Simulation summary

[r²SCAN] Ra2SrHf3O9 [P63/mmc, No. 194]: ΔEf = -3.52 eV/atom